Simulation summary

Task: estimate the DFT-r2SCAN result for β-zirconium monosilicide (uniaxial strain ∥ [001]: -3%).
Answer: calculated bandgap 0.00 eV
Experimentally, unstrained ZrSi (B27, Pnma) has a band gap of 0 eV (metallic, no gap).

Task: estimate the r2SCAN+D4 result for MgZn5S4Se2 (P3m1) (at 3 GPa).
Answer: calculated bandgap 2.30 eV

Q: What does mBEEF give for NbMo4PtAl2 (Pm, No. 6)?
A: The calculated bandgap is 0.00 eV.

Task: estimate the DFT-HSE06 result for V5S8 (C2/m).
Answer: calculated bandgap 0.84 eV

Task: estimate the r2SCAN50 result for K2SiAsP (Ima2, No. 46) (uniaxial strain ∥ [001]: -0.8%).
Answer: calculated bandgap 4.03 eV

Q: What does DFT-r2SCAN give for LaY3Hf4O14 (R-3m) (-1.5% biaxial strain in the (0001) plane, other dimensions held)?
A: The calculated bandgap is 4.14 eV.

Q: What does OFR2 give for Y4Al5Zn (Amm2, No. 38)?
A: The calculated bandgap is 0.00 eV.

Task: estimate the DFT-HSE06 result for CrRhF6 (P-31c, No. 163) (keeping the CuRhF6 lattice).
Answer: calculated bandgap 3.76 eV

Task: estimate the DFT-HSE06 result for NiPtAl2 (P4/mmm, No. 123).
Answer: calculated bandgap 0.00 eV

Q: What does WC give for MnPdN2 (I-42d, No. 122) (uniaxial strain ∥ [100]: -2.4%)?
A: The calculated bandgap is 0.00 eV.

Task: estimate the DFT-HSE06 result for TlMnF3 (Pm-3m) (-1% uniaxial strain along [001]).
Answer: calculated bandgap 4.24 eV

Q: What does DFT-r2SCAN give for tetragonal beta-bismuth oxide ((001) in-plane biaxial strain of +0.5%)?
A: The calculated bandgap is 2.03 eV.
Measurements on unstrained Bi2O3 (β, tetragonal, P-421c) find a band gap of 2.58 eV.

Task: estimate the DFT-r2SCAN result for V5Rh6Ni (Immm, No. 71).
Answer: calculated bandgap 0.00 eV

Task: estimate the PBEsol+DMFT result for MoFe2Pt3 (P4/mmm, No. 123) ((001) in-plane biaxial strain of -2.4%).
Answer: calculated bandgap 0.00 eV

Task: estimate the HISS result for CaIrInSn (Cmc21, No. 36) (at p = 2 GPa).
Answer: calculated bandgap 0.00 eV

Q: What does HSE12 give for CaCuO2 (Cmmm, No. 65) (at p = 16 GPa) (remark: doubtful)?
A: The calculated bandgap is 0.27 eV.
Experimentally, CaCuO2 (P4/mmm) at ambient pressure has a band gap of 1.5 eV.